At the r²SCAN+rVV10 level, vacancy-compensated Mg-doped Pca2₁ Hf₀.₅Zr₀.₅O₂, Mg on 3.12% of cation sites and vacancies on 1.56% of O sites ((111) film, -3% biaxial strain, one Zr₁₆Hf₁₅MgO₆₃ SQS) shows an effective CN of Mg of 5.5, an average bond length of Mg of 2.067 angstrom, an effective CN of Hf of 6.7, an average bond length of Hf of 2.106 angstrom, an effective CN of Zr of 6.7 and an average bond length of Zr of 2.123 angstrom.
According to r²SCAN+rVV10, perovskite BaTiO3 with 1 Mg for Ti and 2 Ta for Ti in 8 formula units (lowest arrangement found, stress-free, space group Cm) (remark: not checked against measurements) has an effective coordination number (ECN) of magnesium of 6, a largest Mg displacement magnitude u_max from ideal positions of 0.03 angstrom, an average Ta bond length of 1.992 angstrom, a minimum Ta bond distance d_min of 1.940 angstrom, an effective coordination number (ECN) of tantalum of 5.9 and a largest Ta displacement magnitude u_max from ideal positions of 0.06 angstrom.
At the r²SCAN+rVV10 level, monoclinic P21/c ZrO₂ with 3.12% cation-site Mg doping and 1.56% of O sites vacant for charge compensation (coherent with the (001) plane of the polar phase at +3% biaxial strain, in its own most stable orientation, one SQS supercell (Zr₃₁MgO₆₃)) shows an effective CN of Mg of 5.6, an average bond length of Mg of 2.122 angstrom, an effective CN of Zr of 6.6, an average bond length of Zr of 2.143 angstrom, an effective CN of O of 3.4 and an average bond length of O of 2.145 angstrom.
At the r²SCAN+rVV10 level, ZnO with 66.7% cation-site Mg doping in the layered-hexagonal (h-BN-type) phase, layers held planar (stress-free, Mg₃₂Zn₁₆O₄₈ SQS supercell, one configuration) shows an effective CN of Mg of 4.9, an average bond length of Mg of 2.033 angstrom, an effective CN of Zn of 4.8, an average bond length of Zn of 2.046 angstrom, an effective CN of O of 4.9 and an average bond length of O of 2.037 angstrom.
According to r²SCAN+rVV10, tetragonal (P42/nmc) HfO2 with Mg on 3.12% of the cation sites and compensating vacancies on 1.56% of the O sites (clamped to the polar phase's (111) plane at 0% biaxial strain, in its own lowest orientation, one quasi-random Hf31MgO63 cell) (remark: the tetragonal cell is distorted, and is tetragonal only on average) has an effective CN of Mg of 4.9, an average bond length of Mg of 2.063 angstrom, an effective CN of Hf of 6.6, an average bond length of Hf of 2.130 angstrom, an effective CN of O of 3.4 and an average bond length of O of 2.131 angstrom.
According to r²SCAN+rVV10, wurtzite-structure Al₀.₇₅Sc₀.₂₅N containing 4.17 at.% magnesium and 4.17 at.% hafnium relative to total cations (stress-free, Al₃₂Sc₁₂Hf₂Mg₂N₄₈ SQS supercell, one configuration) has an effective CN of Mg of 4.0, an average bond length of Mg of 2.065 angstrom, an effective CN of N of 3.8 and an average bond length of N of 1.943 angstrom.
At the r²SCAN+rVV10 level, tetragonal (P42/nmc) HfO2 with Mg on 6.25% of the cation sites and compensating vacancies on 3.12% of the O sites (clamped to the polar phase's (001) plane at +2% biaxial strain, in its own lowest orientation, one quasi-random Hf30Mg2O62 cell) (remark: the tetragonal cell is distorted, and is tetragonal only on average) shows an effective CN of Mg of 4.8, an average bond length of Mg of 2.068 angstrom, an effective CN of Hf of 6.2, an average bond length of Hf of 2.130 angstrom, an effective CN of O of 3.2 and an average bond length of O of 2.128 angstrom.